Calculated properties

At the DFT-LDA level, Sc<sub>2</sub>AlBN<sub>4</sub> in Pm, monoclinic shows a CBM effective mass of 1.24 m_0.
According to optB88-vdW, thortveitite-type Zn<sub>2</sub>V<sub>2</sub>O<sub>7</sub> (+1.8% [010]/[100] shear strain) (remark: doubtful: the cells may differ in a second way, such as a distortion that only some of them made, so their differences needn't come from the stated change) has a CBM effective mass of 1.47 m_0.
According to r²SCAN, Ti<sub>3</sub>Pt<sub>3</sub>Ge<sub>2</sub>Si in Imm2, orthorhombic (under biaxial strain of +1.6% in the (001) plane) has a CBM effective mass of 0.55 m_0.
According to r²SCAN, tetragonal LiAlSe2 (lithium aluminum selenide) in I-42d has a CBM effective mass of 0.40 m_0.
According to GGA-PBEsol, KAgGaBO<sub>4</sub> in I-4, tetragonal has a CBM effective mass of 0.35 m_0.
At the r²SCAN level, HfSiGe<sub>2</sub>O<sub>8</sub> in P-1, triclinic (P-1 ordered phase, 50% dissimilar pairs) shows a CBM effective mass of 0.37 m_0.
At the r²SCAN level, Hg<sub>3</sub>Zn<sub>5</sub>S<sub>6</sub>Se<sub>2</sub> in P3m1, trigonal (remark: doubtful: the gap is so narrow that the bands may be inverted) shows a CBM effective mass of 0.08 m_0.
According to TASK, C14H12N2O4 in P-1 (remark: doubtful) has a CBM effective mass of 3.53 m_0.
At the r²SCAN level, ordered Si<sub>0.5</sub>Ge<sub>0.5</sub> in P-6m2, hexagonal shows a CBM effective mass of 0.32 m_0.
At the LAK level, Pb2Zn2SeTe3 in P-4m2 shows a CBM effective mass of 0.95 m_0.
At the rVV10 level, C<sub>12</sub>H<sub>12</sub>N<sub>2</sub>S<sub>2</sub> in P-1, triclinic (P = 3 GPa) shows a CBM effective mass of 1.15 m_0.
At the r²SCAN level, Al5PAs3Sb in C222 (C2 order with 40% unlike pairs) shows a CBM effective mass of 0.28 m_0.
According to TASK, the strontium nickel oxide Sr<sub>3</sub>NiO<sub>4</sub> in Pm-3m, cubic (remark: not the ground state; doubtful) has a CBM effective mass of 1.44 m_0.
At the DFT-LDA level, LiP<sub>3</sub>O<sub>8</sub> in C2/m, monoclinic (remark: doubtful) shows a CBM effective mass of 1.30 m_0.
According to HISS, C<sub>6</sub>H<sub>6</sub>N<sub>4</sub>O<sub>2</sub> in P-1, triclinic (under biaxial strain of -2% in the (100) plane) (remark: doubtful) has a CBM effective mass of 2.87 m_0.
At the HSE06+D3 level, C<sub>4</sub>F<sub>6</sub> in R-3m, rhombohedral (P = 1.5 GPa) (remark: doubtful) shows a CBM effective mass of 5.35 m_0.
At the HSE06+D3(BJ) level, Sn<sub>2</sub>Pt<sub>2</sub>S<sub>6</sub>TeSe in P1, triclinic (remark: doubtful) shows a CBM effective mass of 0.32 m_0.
According to MS1, the vanadium gallium fluoride VGaF<sub>3</sub> in Pm-3m, cubic has a CBM effective mass of 0.51 m_0.
At the MGGAC level, the rubidium potassium copper carbide RbKCu<sub>2</sub>C<sub>4</sub> in P-4m2, tetragonal (P = 2 GPa) shows a CBM effective mass of 0.38 m_0.
At the GGA-PBEsol level, trigonal NaSrRhF6 (sodium strontium rhodium fluoride) in P312 (+2.4% biaxial strain in the (0001) plane) (remark: doubtful) shows a CBM effective mass of 4.71 m_0.
According to HSE06+D3(BJ), C<sub>10</sub>H<sub>24</sub>P<sub>2</sub>O<sub>4</sub> in C2/m, monoclinic (ε_[001] = +1%, uniaxial) has a CBM effective mass of 1.83 m_0.
According to TPSS, Rb<sub>2</sub>O<sub>8</sub>IBr in I-4m2, tetragonal has a CBM effective mass of 0.77 m_0.
At the r²SCAN level, the rubidium copper gold oxide Rb<sub>4</sub>CuAu<sub>3</sub>O<sub>8</sub> in Cm, monoclinic (P = 2 GPa) shows a CBM effective mass of 2.29 m_0.
According to TASK, CsSrCO<sub>3</sub>F in P-6m2, hexagonal (under biaxial strain of -2% in the (11-20) plane) has a CBM effective mass of 1.39 m_0.
According to GGA-PBEsol, ordered PbS<sub>0.2</sub>Te<sub>0.8</sub> in R-3m, rhombohedral (under biaxial strain of +1.5% in the (11-20) plane) has a CBM effective mass of 0.13 m_0.
According to r²SCAN, X2-Y<sub>2</sub>SiO<sub>5</sub> in C2/c, monoclinic (under biaxial strain of +1% in the (001) plane) has a CBM effective mass of 0.58 m_0.
At the rVV10 level, C30H18 in P21/c (at 6 GPa) (remark: doubtful: the cell isn't fully relaxed) shows a CBM effective mass of 1.38 m_0.
At the HSE level, zircon-type LuVO4 in I41/amd shows a CBM effective mass of 1.09 m_0.
According to rev-vdW-DF2, Sb<sub>2</sub>S<sub>3</sub> in P2<sub>1</sub>/m, monoclinic has a CBM effective mass of 0.29 m_0.
At the LAK level, KSrBi intermetallic in P4/nmm, tetragonal shows a CBM effective mass of 0.16 m_0.
According to mBJ, the strontium lutetium oxide Sr<sub>2</sub>Lu<sub>2</sub>O<sub>5</sub> in P4/mmm, tetragonal has a CBM effective mass of 0.48 m_0.
According to r²SCAN, Na<sub>4</sub>Y<sub>2</sub>ScInSe<sub>8</sub> in C2/m, monoclinic has a CBM effective mass of 0.23 m_0.